According to vdW-DF-cx, Pd2AuAg intermetallic [C2/m, monoclinic] has a lowest optical phonon at the zone centre (negative if imaginary) of 83.64 cm⁻¹.